At the PBEsol level, randomly distributed substitutional P on Al sites in AlRu [Pm-3m, #221] (24% of Al sites, equivalent to 11.8 per 100 total lattice sites) shows an rms displacement u<sub>rms</sub> of atoms from their lattice sites of 0.12 angstrom and an ε<sub>max</sub>, largest principal strain against the volume-matched perfect crystal, in any cell, ±2 pp of 0.4 %.